Simulation summary

- 4H-silicon carbide, substitutional Cl impurity at the C site paired with a C-on-Si antisite defect, 4H polytype, charge 0, spin 1/2, on the hexagonal site of C and the quasi-cubic site of Si, about Cs symmetry, nucleus: C with 4 Si at 1.83 to 1.91 Å, 1.83 Å from the atom with the most spin, mean of 2 alike: HSE principal ¹³C hyperfine value (smallest in size) 21.3 MHz, principal ¹³C hyperfine value (middle in size) 21.5 MHz, principal ¹³C hyperfine value (largest in size) 27.9 MHz, core-polarization part of the isotropic ¹³C hyperfine coupling -0.42 MHz